Calculated properties

DD-PBE0 on HSE06 geometries run on cubic diamond (C), Be substitutional complexed with an O substitutional (Be_C–O_C), charge -1, spin 1/2, about Cs symmetry, nucleus: Be with 1 O at 1.62 Å and 3 C at 1.64 to 1.65 Å, part of the defect, 2.75 Å from the atom with the most spin finished: isotropic hyperfine coupling constant for ⁹Be = -0.21 MHz, ⁹Be dipolar HFC constant A_dip (A∥ = A_iso + 2A_dip) = -0.52 MHz, ⁹Be quadrupole coupling constant = 1.74 MHz, Voronoi spin population of the atom = 0.002 electrons
HSE06 on r2SCAN geometries run on a-InGaZnO (In:Ga:Zn = 2:1:2), O atom (bonded to 1 In, 1 Ga and 1 Zn; 2.91 Å from the defect) at interstitial H (charge -1; as H on metal; nearest metals Ga at 1.7 Å, In at 1.8 Å, Zn at 3.0 Å, In at 3.0 Å and Zn at 3.1 Å) (remark: such values missed their lab check; a learned potential made the glass; usually not the lowest form at this charge; includes a lasting rearrangement of the glass) finished: ¹⁷O quadrupole coupling C_Q (eQV_zz/h) = 5.88 MHz
PBEsol ΔSCF on r2SCAN+rVV10 geometries run on hydroxylated wurtzite ZnO(0001), with 5.6 bridging OH per nm², O atom (in C9H21O3Ti; bonded to C and Ti; one of 2 alike) of the adsorbed product of the step O-H* + Ti(OiPr)4 → O-Ti(OiPr)3* + iPrOH, coverage 0.92 per nm² (remark: its lab check passed, but had no case like this; the slab has an unscreened polarization field; the slab's own field lowers the top's lines by roughly 0.2 eV against the substrate's; the product may have lower forms) finished: O 1s core ionization energy (relative to the vacuum level of the surface with no adsorbate, calibrated using one experimental peak) = 533.45 eV, O 1s binding energy shift relative to the substrate peak = -0.08 eV
LAK ΔSCF on r2SCAN geometries run on amorphous InGaZnO4 of low density (5.53 g/cm³), O atom (neighbours Ga at 1.86 Å (which has 5 O), Zn at 2.08 Å (5 O), In at 2.25 Å (5 O); 3.36 Å from the defect) at an O vacancy with one H 3.2 Å away (charge -1; as H on metal; the missing O was bonded to 3 In and 1 Ga; the metals nearest to the vacant site are Zn at 1.4 Å, In at 1.8 Å, In at 2.3 Å, Ga at 3.0 Å and Ga at 3.5 Å) (remark: not checked against measurements; a learned potential made the glass; metals trap two of the electrons, and in HSE06 such forms are almost never as stable as charge +1; includes a lasting rearrangement of the glass; without the cell's charged background, about 0.2 eV higher per unit of positive charge) finished: O 1s core-level shift (CLS) from the mean O binding energy in the pristine film = -1.28 eV
DD-PBE0 on HSE06 geometries run on HfZrO4 (hafnium zirconium oxide) [Pc, No. 7], N substituting for O complexed with Sr substituting for Hf (N_O–Sr_Hf), polar orthorhombic phase, Hf and Zr in alternate (001) planes, charge 0, spin 1/2, on the O site with 2 Hf and 1 Zr at a mean 2.11 Å, about C1 symmetry, nucleus: Hf with 7 O at 2.03 to 2.37 Å, 3.0 Å from the atom with the most spin finished: Voronoi spin population of the atom = 0.008 electrons
r2SCAN+rVV10 with HSE06 band edges run on orthorhombic Sb2Se3 [Pnma, No. 62], Cr interstitial defect (Cr_i) (remark: a lower state may be missing; a charge may not be stable; a further charge may be stable) finished: minimum stable charge state = -3 e
PBE0-D3(BJ)/SMD//B3LYP-D4 run on the aqueous cleavage of the Si-O bond of Si(CH3)(OH)2-OSiH3 (a cluster model of a low-k organosilicate) by acid hydrolysis with H3O⁺, 1 further explicit water, etchant at 1 mol/L, associative path (remark: this method missed its lab check; the change with temperature is unreliable; with so few waters the barrier may be far off) finished: log10(k_Eyring/s⁻¹) per bond at 80 °C with 1 mol/L etchant = -0.6, log10(k_Eyring/s⁻¹) per bond at 160 °C with 1 mol/L etchant = 0.6
HISS run on F on O's site in amorphous In-Ga oxide (In:Ga = 2:1), at an O site originally bonded to In at 2.08 Å, In at 2.14 Å, In at 2.15 Å, In at 2.40 Å (remark: a learned potential made the glass; not checked against measurements; one site in one model) finished: Fermi level, counted upwards from the conduction band minimum, at which the ion takes two electrons and parts into a neutral O vacancy and a distant ion (charge +1) = 0.72 eV
r2SCAN+rVV10 run on clean Ge(111)-2×2 adatom surface, reaction B(CH3)3(g) → B(CH3)2* + CH3* (dissociative adsorption; B(CH3)2 goes to the Ge rest atom and CH3 to the Ge adatom) at an adatom and the nearest rest atom (bare Ge and bare Ge), 1.66 nm² simulation cell finished: r(B-Ge), bond formed, in the product geometry = 2.08 Å, r(C-Ge), bond formed, in the product geometry = 1.97 Å
HSE06 hybrid DFT run on an N vacancy near the interface of Al2SiO5 on GaN(0001), 1.5 Å into the GaN from interface 1, the Ga face, (0001), of GaN against Al2SiO5, at a site bonded to 4 Ga (remark: one site in one model; one charge is only metastable; a charge may be bound only by the small cell; this method missed its lab check; includes rebonding) finished: vertical transition level relative to the valence band maximum of GaN, q = -3 → -2 = 3.34 eV, relaxation energy after the vertical transition from charge -3 to -2 = 1.07 eV, mass-weighted displacement ΔQ between charge states -2 and -3 = 7.4 amu^½ Å
B3LYP-D4/C-PCM with no outer waters run on aqueous-phase [Pt(CH2N5)2(H2O)2], square planar, singlet, ligand bound by 2 ring N; ligand, in any protonation state: 5-aminotetrazolate finished: shortest bond length from Pt to the ligand's ring N = 1.993 Å, longest bond length from Pt to the ligand's ring N = 2.011 Å, Pt–OH2 bond length = 2.083 Å
DD-PBE0 on HSE06 geometries run on cubic Y2O3 [Ia-3], Al on Y's site next to interstitial H, charge 0, spin 1/2, on the Y site with 6 O at a mean 2.28 Å, about C1 symmetry, nucleus: Al with 4 O at 1.85 to 1.89 Å, part of the defect, 4.0 Å from the atom with the most spin (remark: this charge is never the stable one) finished: ²⁷Al quadrupolar coupling constant = -3.45 MHz, Voronoi spin population of the atom = 0.000 electrons
harmonic transition-state theory on r2SCAN+rVV10//rev-vdW-DF2 run on reaction Ni(dmap)2* → Ni(CH3N(CH3)CH2C(CH3)O)(dmap)* + H* on Al/Ni-terminated NiAl(110) precovered with 1.8 CH3CH(CH2)CH3 per nm², 1.64 nm² cell, dmap: 1-dimethylamino-2-propoxide (remark: the same calculation in rev-vdW-DF2 missed its lab check on clean surfaces' barriers; the barrier may be far too high, as the path may not begin at the reactant's lowest pose; may be too fast, as any rise to the separated fragments isn't counted) finished: log10 of the forward rate coefficient in s⁻¹ at 200 °C = -1.1, log10 of the forward rate coefficient in s⁻¹ at 300 °C = 1.3, log10 of the forward rate coefficient in s⁻¹ at 400 °C = 3.1
r2SCAN+rVV10 run on initially bare W(100), after adsorbing 10.0 F per nm², 0.80 nm² cell (remark: from a provisional projection; r2SCAN+rVV10's magnetism here may be an artefact) finished: ⟨ICOHP⟩ of intact W–W back bonds, before modification, surface W sites taking up 1 added F = -2.53 eV, average back-bond ICOHP to W after surface modification (unbroken bonds, surface W with 1 added F) = -1.80 eV
PBEsol (partly with r2SCAN force constants) + T-matrix run on zinc-blende BP, Al substituting for B (Al_B), zero net charge (remark: not checked against measurements) finished: ν_res, lowest resonant scattering frequency of phonons, sharp or broad, from phase shifts = 5.6 THz
r2SCAN+rVV10 run on (0001)-oriented wurtzite Al0.67Sc0.33N between shorted (110)-oriented molybdenum electrodes, 8 cation planes thick, ordered alloy with zigzag chains of the rarer cation, bcc Mo strained to fit the film, abrupt single-domain model, with 1 N removed and 1 O added for each outermost cation at its top interface, polarized away from the top interface, planes counted from the interface that the polarization points away from (remark: not checked against measurements) finished: mean net Bader charge on the cations of cation layer 1 = 2.22 e, mean net Bader charge on the cations of cation layer 2 = 2.23 e, mean net Bader charge on the cations of cation layer 3 = 2.22 e, mean net Bader charge on the cations of cation layer 4 = 2.22 e, mean net Bader charge on the cations of cation layer 5 = 2.23 e, mean net Bader charge on the cations of cation layer 6 = 2.23 e
HSE06 hybrid DFT run on tetragonal rutile SnO2, Ir substituting for Sn (Ir_Sn), charge +1, spin 1, about D2h symmetry, nucleus: Sn with 6 O at 2.06 to 2.08 Å, 5.87 Å from the atom with the most spin, mean of 4 alike finished: Voronoi spin population of the atom = 0.000 electrons
ωB97M-V/SMD//B3LYP-D4 run on Ti-O bond-breaking step in wet etching of TiO2 (modeled by the TiF3-OTi(OH)3 cluster) by liquid water, model with 3 extra explicit waters, bond hydrolysis in pure water (remark: this method missed its lab check; the change with temperature is unreliable; the metal has fewer neighbors than in many solids, so may react far more easily than its film; the metal may hold too few waters; ωB97M-V's barriers on metals are below measured ones; forms with a further bridge, which can be much lower, were left out) finished: overall free-energy barrier ΔG‡ (80 °C, largest climb from the reactants or any earlier minimum) = 49.4 kJ mol⁻¹, log10 of the reaction rate per bond in 1/s from the Eyring equation for pure water at 80 °C = 5.6, overall free-energy barrier ΔG‡ (160 °C, largest climb from the reactants or any earlier minimum) = 50.9 kJ mol⁻¹, log10 of the reaction rate per bond in 1/s from the Eyring equation for pure water at 160 °C = 6.8
transition-state theory on rev-vdW-DF2 on r2SCAN+rVV10 geometries run on La2Si2O7 (amorphous), one H2O molecule (remark: not checked against measurements; a learned potential made the glass; for the intact gas, which may also react with the glass; uncertain by an order of magnitude or more; a real film may be far more permeable; in some cells what the saddle joins is unconfirmed, or the barrier is only a lower bound for its path, or a lower path may be missing) finished: log10 of the permeability coefficient in mol/(m·s·Pa) at infinite dilution and 200 °C, median over 5 simulation cells = -26.5, log10 of the permeability coefficient in mol/(m·s·Pa) at infinite dilution and 400 °C, median over 5 simulation cells = -23.6, log10 of the permeability coefficient in mol/(m·s·Pa) at infinite dilution and 900 °C, median over 5 simulation cells = -20.5
DD-PBE0 run on F on O's site in amorphous In-Ga-Zn oxide (In:Ga:Zn = 5:1:6), at an O site originally bonded to Ga at 1.84 Å, In at 2.06 Å, In at 2.16 Å (remark: a learned potential made the glass; not checked against measurements; one site in one model; includes a lasting rearrangement of the glass) finished: Fermi level, counted upwards from the conduction band minimum, at which the ion takes two electrons and parts into a neutral O vacancy and a distant ion (charge +1) = -0.01 eV
RPBE on rescaled r2SCAN geometries run on one sulfur atom introduced into the amorphous Ti35Si22N43 structure, in one cell, at the most stable site, with nearby atoms Ti 2.44, Ti 2.48, Ti 2.51, Ti 2.56, N 2.72, Ti 2.77 Å away, without zero-point energy (remark: not checked against measurements; the glass itself settled at a site, which makes this unsure; a most stable site has a host atom moved to another place, and a lower one may have been missed; a learned potential made the glass) finished: dissolution energy per atom from gaseous triplet S2 at the most stable site = -1.58 eV
DFT (PBEsol) run on (101) surface of α-cristobalite SiO2 with 4.9 Q³ silanols/nm², band of the Hf-O stretch of O bonded to C and Hf (mixed with the bend of OH bonded to Hf and Si; one mode per cell) at the reacting site after the step O-HfCl3* + MeOH → O-HfCl2(OMe)* + HCl (earlier: HfCl4 binds at O-H and loses Cl as HCl), slab model with a cell area of 1.6 nm² (remark: the product may have lower forms) finished: average interatomic distance in the bonds that stretch = 1.940 Å
optB86b-vdW on r2SCAN geometries run on Hf [P63/mmc], Ag on Hf's site (remark: not checked against measurements) finished: heat of solution of Ag from bulk silver = 0.26 eV
r2SCAN+rVV10 run on unmodified anatase TiO2(101), reaction Ti(dmae)* + Hdmae(g) → Ti(dmae)2* + H* (on O) (dmae = 2-dimethylaminoethoxide) at a top Ti atom (originally bonded to 5 O), in-plane supercell area: 1.55 nm2 (remark: not checked against measurements; crowded by its periodic images) finished: ligand-uptake reaction energy = -1.52 eV
DFT (PBEsol) run on ZrO2 (zirconium oxide) [Pca21, No. 29], polar orthorhombic, axes b < c < a, shear on the (110) plane along [001], other stress components relaxed (remark: past the peak, where the crystal may have given way) finished: Cauchy shear stress at 9.2% shear strain = 5.81 GPa
DFT (PBEsol) run on N segregant at the coincidence interface between Ir(111) and β-Si3N4(0001), area per solute 1.60 nm², supercell with 25:3 surface cells, rotation angle 30°, in-plane strains in Si3N4 of 3.2% and 3.2% (remark: not checked against measurements; an idealized interface, with no sites tried inside the Si3N4; may include a gain of the host's own) finished: E_seg at the most stable segregation site, relative to an interstitial site in bulk Ir (negative if bound) = -2.89 eV
LC-ωPBE-D3(BJ)/SMD//B3LYP-D4 run on the aqueous cleavage of the Si-O bond of Si(OH)2F-OSiH3 (a cluster model of SiO2) by H3PO4 with H3O⁺, 3 further explicit waters, etchant at 1 mol/L, its parts already together, associative path (remark: this method missed its lab check) finished: G(TS1) − G(separated reactants) for Si–O formation at 25 °C = 49.4 kJ mol⁻¹, Gibbs free energy at 25 °C of adduct intermediate Int1 referenced to the infinitely separated reactants = 29.3 kJ mol⁻¹, Gibbs free energy change from the separated reactants to the second intermediate, an adduct, at 25 °C = 68.8 kJ mol⁻¹, ΔG(separated reactants → product complex) at 25 °C = 37.2 kJ mol⁻¹
PBE0-D3(BJ)//ωB97X-D3(BJ) run on dissociative ionization of the gas-phase tetrahydrofuran adduct ScCl3·thf by electron impact into Cl⁺, neutral ScCl2·thf and 2 electrons, thf: tetrahydrofuran (remark: not checked against measurements) finished: 0 K thermochemical threshold energy = 18.18 eV
ωB97M-V//ωB97X-D3(BJ) run on gas-phase dissociation Se(NHMe)(NEtMe) → Se(NHMe) + NEtMe (remark: not checked against measurements) finished: bond dissociation energy D_0 = 1.81 eV
harmonic transition-state theory on RPBE//rev-vdW-DF2 run on the reaction CH3N(CH3)CH2CH2N(CH2)CH2* → CH3N(CH3)CH2CH2NCH2* + CH2* on Co/Si-terminated CoSi2(110) finished: log10 of the forward rate coefficient in s⁻¹ at 200 °C = 8.1, log10 of the forward rate coefficient in s⁻¹ at 300 °C = 9.0, log10 of the forward rate coefficient in s⁻¹ at 400 °C = 9.7, log₁₀(k_−1/s⁻¹), reverse step, per site with θ = 1 for each reacting adsorbate, T = 300 °C = -2.9
ωB97M-V/C-PCM//B3LYP-D4 run on Si-O bond-breaking step in wet etching of Hf silicate by aqueous OH⁻ (cluster model SiF3-OHf(OH)3), microsolvated by 3 extra waters, 1 mol/L etchant, associative route, not the most favorable path found (remark: this method missed its lab check; the metal has fewer neighbors than in many solids, so may react far more easily than its film; the metal may hold too few waters; forms with a further bridge, which can be much lower, were left out) finished: overall free-energy barrier ΔG‡ (25 °C, largest climb from the reactants or any earlier minimum) = 62.3 kJ mol⁻¹
r2SCAN meta-GGA run on a-InGaZnO (In:Ga:Zn = 4:1:1), O atom (bonded to 3 In; 3.53 Å from the defect) at an O vacancy holding one H (charge -1; as H on metal; the missing O was bonded to 2 In, 1 Ga and 1 Zn; nearest metals In at 1.7 Å, Ga at 1.8 Å, Zn at 2.3 Å, In at 2.5 Å and Zn at 3.8 Å) (remark: such values missed their lab check; a learned potential made the glass; metals trap two of the electrons, and in HSE06 such forms are almost never as stable as charge +1) finished: ¹⁷O quadrupole coupling C_Q (eQV_zz/h) = 4.08 MHz, quadrupolar asymmetry = 0.34